Q: What does PBEsol give for a substitutional lead impurity at the bismuth site in rhombohedral perovskite BiAlO₃ (site fraction 1/8)?
A: The total spin moment m_s of the cell is 0.923 μ_B and the maximum spin magnetic moment on a single atom is 0.184 μ_B.

Q: What does HSE06@PBE give for HfGeO4 in I41/a?
A: The calculated bandgap energy is 6.07 eV.

Q: What does PBE give for the orthorhombic GeSiO₄(1 0 0) surface in Cmmm (12.3 Å thick film)?
A: The mean NN distance is 1.791 Å, the film thickness measured between the outermost atomic centers is 11.90 Å and the shortest nearest-neighbor distance is 1.708 Å.

Q: What does PBE give for a neutral copper monovacancy (site 2 of 2) in monoclinic ScCu₂AlO₄ in P2/m (32-site supercell)?
A: The average outward breathing displacement of the defect's nearest neighbours is 0.061 Å and the displacement d_max of the most displaced host atom is 0.153 Å.

Task: estimate the PBE result for a substitutional rhodium impurity at the ruthenium site in marcasite ruthenium diphosphide (site fraction 1/8).
Answer: substitutional energy 0.19 eV

Q: What does MACE-MPA-0 (machine-learned potential) give for the trigonal SnGe₂Se₂Te(11-20) surface in P3m1 (4.2 Å thick film)?
A: The surface formation energy is 0.15 J m⁻².

Task: estimate the PET-OMat-S (machine-learned potential) result for the (11-20) surface of GaAlSb2 in P3m1 (8.8 Å film).
Answer: surface formation energy 0.45 J m⁻²

Q: What does MS2 give for a neutral Ge vacancy in Mg2GeO4 in Fd-3m (28-atom cell) (remark: doubtful: the cell, or its vacuum, may be too small for this result)?
A: The maximum spin magnetic moment on a single atom is 0.761 μ_B.

Task: estimate the PBEsol result for a 2D form of zirconium difluoride (ZrF₂).
Answer: electron affinity 2.71 eV

Q: What does LDA give for the rhombohedral YSc₂AlN₄(11-20) surface in R3m (6.4 Å thick film)?
A: The electron affinity is 2.60 eV.

Task: estimate the PBEsol result for the orthorhombic ZrTa(0 1 0) surface in Cmmm (7.2 Å thick film).
Answer: work function Φ 4.35 eV

Q: What does PBE give for monoclinic Ga₂Al₂N₃As in Cm?
A: The density of states within about 0.2 eV of the Fermi energy is 0.064 states/eV per atom.